Computed values

Compound; Case; Method; Remark; Result
amorphous indium gallium zinc oxide with an atomic ratio of In:Ga:Zn = 1:3:6; "O atom (bonded to 1 Ga and 3 Zn; 3.90 Å from the defect) at interstitial H (charge +1; as a hydroxyl; nearest metals Zn at 2.5 Å, Zn at 2.5 Å, Zn at 2.5 Å, In at 2.6 Å and Zn at 3.1 Å)"; HSE06 on r²SCAN geometries; "such values missed their lab check; a learned potential made the glass"; ¹⁷O quadrupole coupling C_Q (eQV_zz/h) 4.02 MHz
amorphous indium gallium zinc oxide with an atomic ratio of In:Ga:Zn = 2:1:3; "O atom (bonded to 2 In and 2 Zn; 3.92 Å from the defect) at an O vacancy (charge +2; the missing O was bonded to 1 In and 2 Zn; nearest metals Zn at 2.2 Å, Zn at 2.3 Å, In at 2.4 Å, Zn at 3.1 Å and In at 3.1 Å)"; HSE06 on r²SCAN geometries; "such values missed their lab check; a learned potential made the glass; the sign means little, as η is near 1"; ¹⁷O quadrupole coupling C_Q (eQV_zz/h) -2.75 MHz
amorphous In-Ga oxide (In:Ga = 3:1); O atom (bonded to 3 In and 1 Ga at 2.01 to 2.28 Å), defect-free, quenched sample 4; LAK on r²SCAN geometries; "such values missed their lab check; a learned potential made the glass"; ¹⁷O quadrupole coupling C_Q (eQV_zz/h) 3.15 MHz
amorphous InGaZnO4 (cooled at 270 K/ps); "O atom (bonded to 1 In and 2 Ga; 2.68 Å from the defect) at interstitial H (charge +1; as a hydroxyl; nearest metals Zn at 2.6 Å, In at 2.6 Å, In at 2.7 Å, Ga at 3.4 Å and Ga at 3.4 Å)"; DFT (r2SCAN); "such values missed their lab check; a learned potential made the glass"; "¹⁷O quadrupole coupling C_Q (eQV_zz/h) 5.52 MHz; electric field gradient asymmetry parameter 0.24"
amorphous indium zinc oxide with an atomic In:Zn ratio of 2:1; "O atom (bonded to 1 In and 3 Zn; 2.93 Å from the defect) at an O vacancy holding two H (charge 0; as two H on metals; the missing O was bonded to 2 In and 2 Zn; nearest metals In at 2.1 Å, Zn at 2.2 Å, Zn at 2.3 Å, In at 2.3 Å and Zn at 3.3 Å)"; LAK on r²SCAN geometries; "such values missed their lab check; a learned potential made the glass"; ¹⁷O quadrupole coupling C_Q (eQV_zz/h) -1.53 MHz
non-crystalline Ga2O3; "O atom (bonded to 3 Ga; 2.73 Å from the defect) at an O vacancy (charge 0; the missing O was bonded to 3 Ga; nearest metals Ga at 1.6 Å, Ga at 1.6 Å, Ga at 3.0 Å, Ga at 3.1 Å and Ga at 3.8 Å)"; HSE06 on r²SCAN geometries; "such values missed their lab check; a learned potential made the glass; the sign means little, as η is near 1"; ¹⁷O quadrupole coupling C_Q (eQV_zz/h) -3.95 MHz
amorphous In-Ga oxide (In:Ga = 1:1); O atom (bonded to 1 In and 2 Ga at 1.84 to 2.08 Å), defect-free, quenched sample 1; DFT (r2SCAN); "such values missed their lab check; a learned potential made the glass"; "¹⁷O quadrupole coupling C_Q (eQV_zz/h) 5.56 MHz; electric field gradient asymmetry parameter 0.11"
amorphous In-Ga-Zn oxide (In:Ga:Zn = 4:1:1); "O atom (neighbours Ga at 1.96 Å (which has 4 O), In at 2.11 Å (5 O), In at 2.16 Å (5 O), In at 2.65 Å (6 O); 1.96 Å from the defect) at an O vacancy (charge +2; the missing O was bonded to 3 In and 1 Ga; nearest metals In at 2.2 Å, In at 2.3 Å, In at 2.4 Å, Ga at 2.4 Å and In at 3.1 Å)"; LAK on r²SCAN geometries; "such values missed their lab check; a learned potential made the glass"; "¹⁷O quadrupole coupling C_Q (eQV_zz/h) 3.22 MHz; electric field gradient asymmetry parameter 0.61"
amorphous indium gallium zinc oxide with an atomic ratio of In:Ga:Zn = 2:1:1; "O atom (bonded to 1 In and 2 Ga; 3.49 Å from the defect) at an O vacancy (charge +2; the missing O was bonded to 1 In and 2 Ga; nearest metals In at 2.1 Å, Ga at 2.6 Å, Ga at 2.7 Å, Zn at 3.2 Å and In at 3.3 Å)"; DFT (r2SCAN); "such values missed their lab check; a learned potential made the glass"; "¹⁷O quadrupole coupling C_Q (eQV_zz/h) 4.37 MHz; electric field gradient asymmetry parameter 0.20"
amorphous indium zinc oxide with an atomic In:Zn ratio of 1:3; "O atom (bonded to 1 In and 3 Zn; 2.63 Å from the defect) at an O vacancy (charge 0; the missing O was bonded to 1 In and 3 Zn; nearest metals Zn at 1.7 Å, Zn at 1.9 Å, In at 2.2 Å, Zn at 2.4 Å and Zn at 3.1 Å)"; DFT (r2SCAN); "such values missed their lab check; a learned potential made the glass; it may ionize in a larger cell"; "¹⁷O quadrupole coupling C_Q (eQV_zz/h) 4.85 MHz; electric field gradient asymmetry parameter 0.48"
amorphous In-Ga-Zn oxide (In:Ga:Zn = 3:1:2); "O atom (of a hydroxyl; neighbours Zn at 1.99 Å (which has 4 O), In at 2.16 Å (6 O), Ga at 2.30 Å (5 O); H at 0.973 Å; 0.97 Å from the defect) at interstitial H (charge +1; as a hydroxyl; nearest metals Zn at 2.5 Å, In at 2.7 Å, Ga at 2.8 Å, Ga at 3.0 Å and In at 3.1 Å)"; LAK on r²SCAN geometries; "such values missed their lab check; a learned potential made the glass; the structure isn't a minimum in HSE06"; "¹⁷O quadrupole coupling C_Q (eQV_zz/h) -6.18 MHz; electric field gradient asymmetry parameter 0.49"
amorphous indium gallium zinc oxide with an atomic ratio of In:Ga:Zn = 2:1:2; "O atom (bonded to 1 In and 3 Zn; 3.52 Å from the defect) at interstitial H (charge -1; as a hydroxyl; nearest metals Zn at 2.4 Å, In at 2.5 Å, Zn at 2.7 Å, Zn at 2.7 Å and In at 2.9 Å)"; DFT (r2SCAN); "such values missed their lab check; a learned potential made the glass; metals trap two of the electrons, and in HSE06 such forms are almost never as stable as charge +1; includes a lasting rearrangement of the glass"; "¹⁷O quadrupole coupling C_Q (eQV_zz/h) 2.55 MHz; electric field gradient asymmetry parameter 0.35"
amorphous In-Ga-Zn oxide (In:Ga:Zn = 3:1:1); O atom (bonded to 2 In, 1 Ga and 1 Zn at 1.97 to 2.27 Å), defect-free, quenched sample 1; LAK on r²SCAN geometries; "such values missed their lab check; a learned potential made the glass"; ¹⁷O quadrupole coupling C_Q (eQV_zz/h) 1.02 MHz
amorphous indium gallium zinc oxide with an atomic ratio of In:Ga:Zn = 5:1:3; "O atom (bonded to 1 In and 3 Zn; to 2 In and 2 Zn without the defect; 3.39 Å from the defect) at interstitial H (charge -1; as a hydroxyl; nearest metals Zn at 2.4 Å, Zn at 2.5 Å, In at 2.5 Å, In at 2.9 Å and In at 3.3 Å)"; HSE06 on r²SCAN geometries; "such values missed their lab check; a learned potential made the glass; it may ionize in a larger cell; metals trap two of the electrons, and in HSE06 such forms are almost never as stable as charge +1; includes a lasting rearrangement of the glass"; ¹⁷O quadrupole coupling C_Q (eQV_zz/h) -2.48 MHz
amorphous indium gallium zinc oxide with an atomic ratio of In:Ga:Zn = 10:1:1; "O atom (bonded to 4 In; 3.56 Å from the defect) at an O vacancy holding one H (charge -1; as H on metal; the missing O was bonded to 4 In; nearest metals In at 2.2 Å, In at 2.4 Å, In at 2.5 Å, In at 2.6 Å and In at 2.6 Å)"; LAK on r²SCAN geometries; "such values missed their lab check; a learned potential made the glass; it may ionize in a larger cell; metals trap two of the electrons, and in HSE06 such forms are almost never as stable as charge +1"; ¹⁷O quadrupole coupling C_Q (eQV_zz/h) -1.63 MHz
amorphous indium gallium zinc oxide with an atomic ratio of In:Ga:Zn = 5:1:6; "O atom (bonded to 3 In and 1 Ga; to 2 In and 1 Ga without the defect; 3.21 Å from the defect) at an O vacancy (charge 0; the missing O was bonded to 1 In, 1 Ga and 1 Zn; nearest metals Zn at 1.5 Å, Ga at 1.7 Å, In at 2.7 Å, Zn at 3.2 Å and Zn at 3.4 Å)"; DFT (r2SCAN); "such values missed their lab check; a learned potential made the glass; it may ionize in a larger cell"; "¹⁷O quadrupole coupling C_Q (eQV_zz/h) -3.67 MHz; electric field gradient asymmetry parameter 0.56"
amorphous indium gallium zinc oxide with an atomic ratio of In:Ga:Zn = 1:1:4; "O atom (bonded to 2 Ga and 2 Zn; 3.17 Å from the defect) at an O vacancy (charge 0; the missing O was bonded to 1 In, 1 Ga and 2 Zn; nearest metals Ga at 1.6 Å, Zn at 1.7 Å, In at 2.4 Å, Zn at 2.6 Å and Zn at 3.3 Å)"; DFT (r2SCAN); "such values missed their lab check; a learned potential made the glass"; "¹⁷O quadrupole coupling C_Q (eQV_zz/h) 2.65 MHz; electric field gradient asymmetry parameter 0.87"
amorphous In-Ga-Zn oxide (In:Ga:Zn = 2:2:1); O atom (bonded to 1 In, 1 Ga and 1 Zn at 1.88 to 2.07 Å), defect-free, quenched sample 3; r²SCAN with semicore states; "such values missed their lab check; a learned potential made the glass"; ¹⁷O quadrupole coupling C_Q (eQV_zz/h) 5.68 MHz
amorphous indium gallium zinc oxide with an atomic ratio of In:Ga:Zn = 4:2:3; "O atom (bonded to 1 Ga and 2 Zn; 3.78 Å from the defect) at interstitial H (charge -1; as H on metal; nearest metals Ga at 1.6 Å, Zn at 2.0 Å, In at 2.7 Å, Zn at 3.0 Å and Zn at 3.3 Å)"; HSE06 on r²SCAN geometries; "such values missed their lab check; a learned potential made the glass; usually not the lowest form at this charge"; ¹⁷O quadrupole coupling C_Q (eQV_zz/h) 4.50 MHz
amorphous indium zinc oxide with an atomic In:Zn ratio of 5:1; "O atom (bonded to 3 In; 3.97 Å from the defect) at interstitial H (charge -1; as a hydroxyl; nearest metals In at 2.4 Å, In at 2.7 Å, In at 2.7 Å, In at 2.7 Å and In at 2.8 Å)"; HSE06 on r²SCAN geometries; "such values missed their lab check; a learned potential made the glass; it may ionize in a larger cell; metals trap two of the electrons, and in HSE06 such forms are almost never as stable as charge +1"; ¹⁷O quadrupole coupling C_Q (eQV_zz/h) 5.69 MHz
amorphous indium gallium zinc oxide with an atomic ratio of In:Ga:Zn = 1:1:2; "O atom (bonded to 1 In, 1 Ga and 1 Zn; to 1 In, 1 Ga and 2 Zn without the defect; 2.84 Å from the defect) at an O vacancy (charge +2; the missing O was bonded to 1 In and 3 Zn; nearest metals In at 2.1 Å, Zn at 2.3 Å, Zn at 2.5 Å, Zn at 2.8 Å and Ga at 3.4 Å)"; LAK on r²SCAN geometries; "such values missed their lab check; a learned potential made the glass"; ¹⁷O quadrupole coupling C_Q (eQV_zz/h) 5.36 MHz
amorphous indium gallium zinc oxide with an atomic ratio of In:Ga:Zn = 1:2:1; O atom (bonded to 1 In, 1 Ga and 1 Zn at 1.92 to 2.16 Å), undefected host, quenched structure no. 1; HSE06 on r²SCAN geometries; "such values missed their lab check; a learned potential made the glass"; ¹⁷O quadrupole coupling C_Q (eQV_zz/h) 5.43 MHz
amorphous indium gallium zinc oxide with an atomic ratio of In:Ga:Zn = 1:3:2; "O atom (bonded to 3 In and 1 Ga; 3.87 Å from the defect) at an O vacancy (charge +2; the missing O was bonded to 1 In and 3 Ga; nearest metals Ga at 2.2 Å, In at 2.3 Å, Ga at 2.5 Å, Ga at 2.6 Å and Ga at 3.0 Å)"; DFT (r2SCAN); "such values missed their lab check; a learned potential made the glass"; "¹⁷O quadrupole coupling C_Q (eQV_zz/h) -3.29 MHz; electric field gradient asymmetry parameter 0.42"
amorphous In-Ga-Zn oxide (In:Ga:Zn = 2:3:1); "O atom (bonded to 1 In, 1 Ga and 1 Zn; 2.76 Å from the defect) at an O vacancy holding two H (charge 0; as two H on metals; the missing O was bonded to 1 In and 2 Ga; nearest metals Ga at 1.8 Å, In at 2.1 Å, Ga at 2.5 Å, Zn at 3.3 Å and Ga at 3.4 Å)"; LAK on r²SCAN geometries; "such values missed their lab check; a learned potential made the glass"; ¹⁷O quadrupole coupling C_Q (eQV_zz/h) 5.49 MHz
amorphous In-Ga oxide (In:Ga = 2:1); "O atom (bonded to 3 In and 1 Ga; 3.02 Å from the defect) at interstitial H (charge -1; as H on metal; nearest metals In at 1.9 Å, In at 2.0 Å, In at 2.4 Å, Ga at 2.7 Å and Ga at 3.2 Å)"; DFT (r2SCAN); "such values missed their lab check; a learned potential made the glass; usually not the lowest form at this charge"; "¹⁷O quadrupole coupling C_Q (eQV_zz/h) 2.58 MHz; electric field gradient asymmetry parameter 0.68"
amorphous In-Ga-Zn oxide (In:Ga:Zn = 1:4:1); "O atom (bonded to 2 Ga and 1 Zn; to 1 In, 2 Ga and 1 Zn without the defect; 3.05 Å from the defect) at interstitial H (charge -1; as a hydroxyl; nearest metals Ga at 2.6 Å, In at 2.7 Å, In at 2.8 Å, In at 2.9 Å and Zn at 2.9 Å)"; LAK on r²SCAN geometries; "such values missed their lab check; a learned potential made the glass; metals trap two of the electrons, and in HSE06 such forms are almost never as stable as charge +1; includes a lasting rearrangement of the glass"; ¹⁷O quadrupole coupling C_Q (eQV_zz/h) 3.95 MHz
amorphous Ga-Zn oxide (Ga:Zn = 1:2); "O atom (neighbours Ga at 1.84 Å (which has 4 O), Zn at 1.87 Å (4 O), Zn at 1.99 Å (4 O); 2.63 Å from the defect) at an O vacancy (charge +2; the missing O was bonded to 1 Ga and 2 Zn; nearest metals Zn at 2.1 Å, Ga at 2.5 Å, Zn at 2.5 Å, Ga at 2.6 Å and Ga at 3.7 Å)"; DFT (r2SCAN); "such values missed their lab check; a learned potential made the glass"; "¹⁷O quadrupole coupling C_Q (eQV_zz/h) 5.36 MHz; electric field gradient asymmetry parameter 0.42"
amorphous In-Ga-Zn oxide (In:Ga:Zn = 3:2:1); "O atom (bonded to 3 In and 1 Ga; 3.95 Å from the defect) at an O vacancy (charge 0; the missing O was bonded to 3 In and 1 Ga; nearest metals In at 1.4 Å, Ga at 2.1 Å, In at 2.3 Å, In at 2.6 Å and Zn at 3.3 Å)"; HSE06 on r²SCAN geometries; "such values missed their lab check; a learned potential made the glass; it may ionize in a larger cell"; ¹⁷O quadrupole coupling C_Q (eQV_zz/h) 2.05 MHz